When C(111) (Fd-3m) on top of WN(0001) (P-6m2) is calculated with r2SCAN+rVV10 (remark: an idealized interface; this method failed its lab check), the static (relaxed-ion) inverse interfacial capacitance is -3.2 m²/F and the relaxed-ion EOT penalty is -1.1 Å.